When a (101) film of Ru2PtAl3 (about 11 Å thick ({310} on the underlying cubic axes), with Ge for the outermost Al) is calculated with DFT-PBEsol, the near-Fermi-level density of states (DOS, window half-width ≈ 0.2 eV) is 0.591 states/eV per atom.
When TaMo (001) (Pmmm) (11.4 Å thick layer) is calculated with DFT-r2SCAN, the near-Fermi-level density of states (DOS, window half-width ≈ 0.2 eV) is 0.749 states/eV per atom.
When a (001) film of Pb8Te (about 10 Å thick) is calculated with DFT-PBEsol, the near-Fermi-level density of states (DOS, window half-width ≈ 0.2 eV) is 0.520 states/eV per atom.
When VRuCoGa (110) (F-43m) (8.2 Å thick layer) is calculated with DFT (LDA), the near-Fermi-level density of states (DOS, window half-width ≈ 0.2 eV) is 0.781 states/eV per atom and the highest spin moment of any atom is 0.000 μB.